First-principles data

Compound	System	Functional	Remark	Segregation energy from the same sort of site in bulk CoSi2 (negative if bound) (most stable site) [eV]
Si substituting for Co at the Σ3 (112)[1-10] symmetric tilt grain boundary in fluorite CoSi2	0.96 solute atoms per nm²	RPBE	not checked against measurements	-0.46